First-principles data

When iron oxide (Fe9O10) (P-1, #2) is calculated with spin-polarised G₀W₀@HSE06, the height of the lowest empty d state above the conduction band bottom from one-shot GW on top of HSE06 is 0.00 eV.
When wurtzite CoO (P63mc) is calculated with spin-polarised G₀W₀@HSE06, the height of the lowest empty d state above the conduction band bottom from one-shot GW on top of HSE06 is 1.71 eV.
We ran spin-polarised G₀W₀@HSE06 on triiron tetraoxide (Cmcm, #63) (start: HSE06) and found that its height of the lowest empty d state above the conduction band bottom from one-shot GW on top of HSE06 is 0.00 eV.
When yttrium molybdenum oxide (YMoO3) (Pnma, #62) is calculated with spin-polarised G₀W₀@HSE06, the height of the lowest empty d state above the conduction band bottom from one-shot GW on top of HSE06 is 0.00 eV.
When scandium vanadium oxide (ScV2O6) (Cm, #8) is calculated with spin-polarised G₀W₀@HSE06, the height of the lowest empty d state above the conduction band bottom from one-shot GW on top of HSE06 is 0.00 eV.
When titanium vanadium oxide (TiV2O4) (Imma, #74) (start: HSE06) is calculated with spin-polarised G₀W₀@HSE06, the height of the lowest empty d state above the conduction band bottom from one-shot GW on top of HSE06 is 0.00 eV.
When Sc3VO6 (R-3) is calculated with spin-polarised G₀W₀@HSE06, the height of the lowest empty d state above the conduction band bottom from one-shot GW on top of HSE06 is 0.00 eV.